Simulation summary

According to r²SCAN, Heusler YPd2Sb has a solar absorptance α_s (flat surface) of 49 %, a plasmonic quality factor −ε_1/ε_2 at 633 nm of 0.19, a R at 633 nm of 62 % and a visible light transmittance of a film 10 nm thick of 32 %. At the r²SCAN level, InNbTe2 (P-6m2) shows a solar absorptance α_s (flat surface) of 56 %, a plasmonic quality factor −ε_1/ε_2 at 633 nm of 0.00, a R at 633 nm of 44 % and a visible light transmittance of a film 10 nm thick of 39 %. According to r²SCAN, L12 YAl3 (#221) has a solar absorptance α_s (flat surface) of 40 %, a plasmonic quality factor −ε_1/ε_2 at 532 nm of 0.05, a R at 532 nm of 64 % and a visible light transmittance of a film 10 nm thick of 11 %. At the r²SCAN level, Pt2BiSb (#187) shows a solar absorptance α_s (flat surface) of 28 %, a plasmonic quality factor −ε_1/ε_2 at 633 nm of 0.77, a R at 633 nm of 71 % and a visible light transmittance of a film 10 nm thick of 24 %. At the r²SCAN level, TiTa4C5 (#87) shows a solar absorptance α_s (flat surface) of 37 %, a plasmonic quality factor −ε_1/ε_2 at 633 nm of 0.54, a R at 633 nm of 54 %, a reflectance difference between polarizations at 633 nm of 1 points, a ratio of the two largest principal plasma energies (smaller/larger) of 0.93 and a visible light transmittance of a film 10 nm thick of 49 %. At the r2SCAN+rVV10 level, KAc2SbTe5 (Pmm2) shows a solar absorptance α_s (flat surface) of 48 %, a plasmonic quality factor −ε_1/ε_2 at 633 nm of 0.28, a R at 633 nm of 52 %, a visible light transmittance of a film 10 nm thick of 75 %, a reflectance difference between polarizations at 633 nm of 45 points and a ratio of the two largest principal plasma energies (smaller/larger) of 0.95. According to r²SCAN, CaAl4 (I4/mmm) has a solar absorptance α_s (flat surface) of 38 %, a plasmonic quality factor −ε_1/ε_2 at 633 nm of 0.00, a R at 633 nm of 60 %, a visible light transmittance of a film 10 nm thick of 12 %, a reflectance difference between polarizations at 633 nm of 5 points and a ratio of the two largest principal plasma energies (smaller/larger) of 1. At the r2SCAN+rVV10 level, Sc2InN (P63/mmc) shows a solar absorptance α_s (flat surface) of 48 %, a plasmonic quality factor −ε_1/ε_2 at 633 nm of 0.00 and a R at 633 nm of 51 %. At the r²SCAN level, Pd2SbTe (P-6m2) shows a solar absorptance α_s (flat surface) of 29 %, a plasmonic quality factor −ε_1/ε_2 at 633 nm of 0.87, a R at 633 nm of 70 % and a visible light transmittance of a film 10 nm thick of 31 %. At the r²SCAN level, Ba2GaGe3 (#187) shows a solar absorptance α_s (flat surface) of 51 %, a plasmonic quality factor −ε_1/ε_2 at 800 nm of 0.22, a R at 800 nm of 51 % and a visible light transmittance of a film 10 nm thick of 34 %. According to r2SCAN+rVV10, Hf2InB2 (#187) has a solar absorptance α_s (flat surface) of 49 %, a plasmonic quality factor −ε_1/ε_2 at 633 nm of 0.00, a R at 633 nm of 46 % and a reflectance difference between polarizations at 633 nm of 1 points. According to r²SCAN, Ca2CoGa4Ge2 (#139) has a solar absorptance α_s (flat surface) of 47 %, a plasmonic quality factor −ε_1/ε_2 at 555 nm of 0.00, a R at 555 nm of 51 %, a visible light transmittance of a film 10 nm thick of 24 %, a reflectance difference between polarizations at 555 nm of 1 points and a ratio of the two largest principal plasma energies (smaller/larger) of 1.